{"formula": "ordered In₀.₂₅Ga₀.₇₅As", "sg": "Amm2", "case": "neutral vacancy on the In sublattice, 32-site supercell, all Δμ = 0 relative to the elemental phases", "xc": "PET-OMAD-S (machine-learned potential)", "formation energy [eV]": 2.6}
{"formula": "ordered Na₀.₇₅Li₀.₂₅AlO₂", "sg": "C2", "case": "neutral vacancy on the Al sublattice (site 1 of 3), 32-site supercell, all Δμ = 0 relative to the elemental phases", "xc": "MACE-MPA-0 (machine-learned potential)", "formation energy [eV]": 12.2}
{"formula": "Li₃GaAl₂O₆", "sg": "C2/m", "case": "neutral Li antisite on the Al site, 36-site supercell, all Δμ = 0 relative to the elemental phases", "xc": "DFT-PBE", "remark": "doubtful: it includes the strain energy of another functional's geometry", "formation energy [eV]": 6.7}
{"formula": "MnGa₄", "sg": "Im3̄m", "case": "neutral Ga antisite on the Mn site, 30-atom simulation cell, Mn-rich chemical potentials", "xc": "optB88-vdW", "remark": "doubtful: it includes the strain energy of another functional's geometry", "formation energy [eV]": 3.7}
{"formula": "GeSi₂N₄", "sg": "Imma", "case": "neutral vacancy on the Ge sublattice, 56-site supercell, all Δμ = 0 relative to the elemental phases", "xc": "MACE-MPA-0 (machine-learned potential)", "formation energy [eV]": 4.1}
{"formula": "CdSn₅O₆", "sg": "Pmm2", "case": "neutral vacancy on the Sn sublattice (site 3 of 3), 24-site supercell, all Δμ = 0 relative to the elemental phases", "xc": "DFT (LDA)", "formation energy [eV]": 2.6}
{"formula": "ordered Ge₀.₇₅Si₀.₂₅", "sg": "P6̄m2", "case": "neutral vacancy on the Ge sublattice (site 3 of 3), 32-atom simulation cell, Ge-rich chemical potentials", "xc": "PET-OMat-S (machine-learned potential)", "formation energy [eV]": 2.4}
{"formula": "Zn2NCl", "sg": "P3m1", "case": "neutral Cl interstitial, under +2% of biaxial strain in the (0001) plane (on the ordered crystal's own axes), 36-atom cell, from the pure elements", "xc": "PBE+D3(BJ)", "formation energy [eV]": 0.5}
{"formula": "ordered W₀.₇₅Mo₀.₂₅S₁.₇₅Se₀.₂₅", "sg": "P3m1", "case": "neutral vacancy on the S sublattice (site 4 of 7), 48-site supercell, all Δμ = 0 relative to the elemental phases", "xc": "r2SCAN+D3(BJ)-ATM", "remark": "doubtful: it includes the strain energy of another functional's geometry", "formation energy [eV]": 3.5}
{"formula": "ordered Ta₀.₅Nb₀.₅Al₃", "sg": "C2/m", "case": "neutral Ta antisite on the Al site (next to 8 Al, 3 Nb and 1 Ta), 24-site supercell, all Δμ = 0 relative to the elemental phases", "xc": "DFT-PBE", "formation energy [eV]": 1.8}
{"formula": "Sr₂SnS₄", "sg": "Ama2", "case": "neutral vacancy on the Sn sublattice, 28-site supercell, all Δμ = 0 relative to the elemental phases", "xc": "DFT (LDA)", "remark": "doubtful: it includes the strain energy of another functional's geometry", "formation energy [eV]": 3.8}
{"formula": "InGaP2", "sg": "Cm", "case": "neutral P interstitial, 36-atom cell, from the pure elements", "xc": "DFT-PBE", "formation energy [eV]": 2.4}
{"formula": "ordered Mg₀.₂₅Cd₀.₇₅O", "sg": "P4̄3m", "case": "neutral Cd self-interstitial, 32-site supercell, all Δμ = 0 relative to the elemental phases", "xc": "DFT-PBEsol", "remark": "doubtful", "formation energy [eV]": 1.8}
{"formula": "rock-salt HfN", "sg": "Fm-3m", "case": "neutral N vacancy, 32-atom cell, N-rich", "xc": "DFT-PBE", "remark": "doubtful", "formation energy [eV]": 3.0}
{"formula": "ordered AlSe₀.₇₅S₀.₂₅", "sg": "P3m1", "case": "neutral vacancy on the Al sublattice (site 1 of 4), 32-site supercell, all Δμ = 0 relative to the elemental phases", "xc": "DFT (LDA)", "remark": "doubtful: it includes the strain energy of another functional's geometry", "formation energy [eV]": 2.8}
{"formula": "Y₂Sc₂InN₅", "sg": "Cm", "case": "neutral In antisite on the Sc site (site 2 of 2), 30-site supercell, all Δμ = 0 relative to the elemental phases", "xc": "DFT-PBE", "remark": "doubtful: it includes the strain energy of another functional's geometry", "formation energy [eV]": 4.4}